- MgWN2 (space group R3m), (11-20) slab: r2SCAN+rVV10 ionization potential (IP) 4.12 eV
- Ruddlesden-Popper Sr2TiO4 (space group I4/mmm): HSE calculated minimum direct energy gap 3.76 eV, density ρ 5.05 g/cm^3, energy relative to competing phases -11 meV atom⁻¹; vs expt.: density = 4.7 g/cm³
- Sc3As2S (space group Immm), (103) surface: r²SCAN surface energy σ 0.69 J m⁻²
- InGa2Hf3Se9 (space group P-31m), element: Se: r2SCAN+rVV10 surface selenium vacancy formation energy 4.06 eV
- Ag4Zn4Pt3O12 (space group R3m): HSE calculated band gap including spin-orbit coupling 2.14 eV, density ρ 8.06 g/cm^3, energy relative to competing phases 65 meV atom⁻¹
- BaGeN2 (space group Cmce): r2SCAN+rVV10 cell volume per atom 16.4 A^3/atom
- FeB-type ZrGe: r²SCAN bulk modulus B 132 GPa
- Sr8O7 (space group Fm-3m): r2SCAN+rVV10 magnetic moment per atom 0.00 μ_B/atom
- FeCo2Zn (space group Fm-3m): r²SCAN bulk modulus B 180 GPa
- Co3BeGe2 (space group Amm2): r²SCAN density ρ 7.11 g/cm^3, energy relative to competing phases 176 meV atom⁻¹, crystal binding energy relative to isolated atoms 4.26 eV/atom, total DOS at the Fermi energy 0.61 per eV per atom
- YSi (space group Fm-3m), (331) slab: r2SCAN+rVV10 work function 3.31 eV
- LiMgPt2 (space group Fm-3m), neutral Mg vacancy defect: r²SCAN total magnetic moment change ΔM upon vacancy formation 0.00 μ_B
- PtTe (space group P63/mmc), (10-11) slab: r²SCAN work function 4.73 eV
- La2Rh2In (space group P4/mbm): RPBE ΔE_ads(N2) at the RPBE level -0.14 eV
- Zr2W3Re (space group P4332), (100) slab: r²SCAN surface energy σ 3.28 J m⁻²
- TiCoGa5 (space group I4/mmm): r²SCAN magnetic moment per atom 0.00 μ_B/atom
- KB4CN3 (space group P-6m2): r²SCAN heat of formation -0.99 eV/atom
- Pd3Se (space group Cmcm): GGA-PBEsol density ρ 10.41 g/cm^3, energy relative to competing phases 27 meV atom⁻¹, total DOS at the Fermi energy 0.31 per eV per atom
- Ga2MoO6 (space group Pbcn), (010) surface: r²SCAN semilocal ionization energy 6.55 eV, semilocal electron affinity χ = E_vac − E_C 4.42 eV
- BiAlO3 (space group Pmc21): r²SCAN self-trapping energy E_ST of a hole 0.15 eV, depth of the hole polaron level 1.25 eV
- La6MgAl3AsSe13 (space group P3): r²SCAN magnetic moment per atom 0.00 μ_B/atom
- MgZn2S3 (space group Cmc21): r²SCAN heat of formation -1.20 eV/atom
- ZnAlCrO4 (space group P4122): r²SCAN bulk modulus B 206 GPa
- CsAl3Sb2Te2 (space group P42/mmc), (001) slab: r2SCAN+rVV10 semilocal electron affinity χ = E_vac − E_C 0.35 eV, semilocal ionization energy 1.69 eV
- Pt5Si3 (space group Pbam), (041) slab: r²SCAN work function 5.11 eV
- LiGdSi2N4 (space group Pc): r2SCAN+U ΔSCF, scaled to measurement estimated position of the lowest-energy 4f–5d absorption of trivalent cerium 3.03 eV
- TlPbY15Ni15O56 (space group C2/m): r2SCAN+U heat of formation -2.12 eV/atom
- BiSbO3 (space group Pnma): r2SCAN+D4 shear modulus G 17 GPa, Young's modulus 44 GPa
- SrNdAlGeO6 (space group P42/m), (102) slab: r²SCAN surface energy σ 1.50 J m⁻²
- Cs2Te2 (space group Pbam): r2SCAN+rVV10 magnetic moment per atom 0.00 μ_B/atom
- Ba2Sn3O8 (space group C2/m): HSE calculated minimum direct energy gap 4.39 eV, calculated band gap including spin-orbit coupling 3.86 eV
- Y7CmB16 (space group P6/mmm): r²SCAN shear modulus G 154 GPa, Young's modulus 352 GPa